{"formula": "Sr3LaAl3TaO12", "sg": "Cmmm", "xc": "r²SCAN", "density [g/cm³]": 6.22}
{"formula": "Ca-Mg-Ni compound Ca3Mg2Ni7", "sg": "No. 166", "xc": "r²SCAN", "plasma frequency [eV]": 2.65, "rms Fermi velocity [×10⁵ m/s]": 2.41, "resistivity times mean free path [×10⁻¹⁶ Ω m²]": 17.9, "lowest plasma frequency [eV]": 2.32, "highest plasma frequency [eV]": 2.80, "resistivity times mean free path along best axis [×10⁻¹⁶ Ω m²]": 15.9}
{"formula": "Sr3Ce2HfN6", "sg": "C2/m", "xc": "r²SCAN", "mean Bader basin volume (Sr) [Å³]": 17.1, "mean Bader basin volume (Ce) [Å³]": 16.8, "mean Bader basin volume (Hf) [Å³]": 11.6, "mean Bader basin volume (N) [Å³]": 16.2}
{"formula": "PuO4C", "sg": "No. 194", "xc": "r²SCAN", "electron density of states mass [m_e]": 11, "effective density of conduction states at 300 K [per cm³]": 9.2e+20, "distance to the next conduction band of its spin [eV]": 0.00, "hole mass [m_e]": 5.1, "hole density of states mass [m_e]": 9.1, "effective density of valence states at 300 K [per cm³]": 6.9e+20}